CuSeF (C2/m) was studied in r²SCAN+rVV10, where its highest phonon frequency equals 318 cm-1, its mean phonon frequency equals 180 cm-1, its Debye temperature of the mean phonon frequency equals 346 K, its widest phonon gap equals 0 cm-1, its zero point energy equals 33.6 meV/atom and its isochoric specific heat at 298 K equals 0.430 J/(g K).
Within r²SCAN+U, La2MgNiO6 (No. 148) is found to have a highest phonon frequency of 710 cm-1, a mean phonon frequency of 346 cm-1, a Debye temperature of the mean phonon frequency of 664 K, a widest phonon gap of 60 cm-1, a zero point energy of 64.3 meV/atom and an isochoric specific heat at 298 K of 0.423 J/(g K).
Within r²SCAN, Y3ScS6 (No. 11) is found to have a highest phonon frequency of 383 cm-1, a highest longitudinal phonon frequency at gamma of 383 cm-1, a mean phonon frequency of 205 cm-1, a Debye temperature of the mean phonon frequency of 392 K, a widest phonon gap of 0 cm-1 and a zero point energy of 38.1 meV/atom.
Within r²SCAN, alpha-zinc silicate is found to have a highest phonon frequency of 1005 cm-1, a highest longitudinal phonon frequency at gamma of 1005 cm-1, a mean phonon frequency of 425 cm-1, a Debye temperature of the mean phonon frequency of 814 K, a widest phonon gap of 237 cm-1 and a zero point energy of 79.0 meV/atom. Experimentally, Zn2SiO4 (R-3) has a Debye temperature of 815 K (willemite, 298 K, calorimetric, effective value from heat capacity at room temperature).
Within r²SCAN, Ba2CuAuO4 (P4/mmm) (remark: may be too low, without LO-TO splitting) is found to have a highest phonon frequency of 585 cm-1.
Within r²SCAN, Sr2CaTeO6 (No. 148) is found to have a highest phonon frequency of 749 cm-1, a highest longitudinal phonon frequency at gamma of 749 cm-1, a mean phonon frequency of 324 cm-1, a Debye temperature of the mean phonon frequency of 622 K, a widest phonon gap of 124 cm-1 and a zero point energy of 60.3 meV/atom.
Within r²SCAN+rVV10, C6H10EuN3O11P2 (No. 15) is found to have a highest phonon frequency of 3407 cm-1, a highest longitudinal phonon frequency at gamma of 3407 cm-1, a mean phonon frequency of 950 cm-1, a Debye temperature of the mean phonon frequency of 1823 K, a widest phonon gap of 1316 cm-1 and a zero point energy of 176.7 meV/atom.
Within r²SCAN, Cs2LiNd(BO3)2 (No. 57) is found to have a highest phonon frequency of 1358 cm-1, a highest longitudinal phonon frequency at gamma of 1358 cm-1, a mean phonon frequency of 431 cm-1, a Debye temperature of the mean phonon frequency of 826 K, a widest phonon gap of 275 cm-1 and a zero point energy of 80.1 meV/atom.
Within r²SCAN+rVV10, MgMnGa4Se8 (P-4) is found to have a highest phonon frequency of 316 cm-1, a highest longitudinal phonon frequency at gamma of 315 cm-1, a mean phonon frequency of 166 cm-1, a Debye temperature of the mean phonon frequency of 318 K, a widest phonon gap of 15 cm-1 and a zero point energy of 30.8 meV/atom.
ZnCrRhO4 (No. 74) was studied in r²SCAN+U, where its highest phonon frequency equals 677 cm-1, its highest longitudinal phonon frequency at gamma equals 655 cm-1, its mean phonon frequency equals 394 cm-1, its Debye temperature of the mean phonon frequency equals 756 K, its widest phonon gap equals 22 cm-1 and its zero point energy equals 73.3 meV/atom.
Ca3AsN (No. 62) was studied in r²SCAN, where its highest phonon frequency equals 502 cm-1, its mean phonon frequency equals 214 cm-1, its Debye temperature of the mean phonon frequency equals 410 K, its widest phonon gap equals 0 cm-1, its zero point energy equals 39.7 meV/atom and its isochoric specific heat at 298 K equals 0.535 J/(g K).
MgS (magnesium sulphide) (No. 160) was studied in r²SCAN, where its highest phonon frequency equals 435 cm-1, its highest longitudinal phonon frequency at gamma equals 435 cm-1, its mean phonon frequency equals 248 cm-1, its Debye temperature of the mean phonon frequency equals 477 K, its widest phonon gap equals 15 cm-1 and its zero point energy equals 46.2 meV/atom. When MgS (NaCl type, Fm-3m) is measured, the zone-centre LO phonon is 430 cm⁻¹.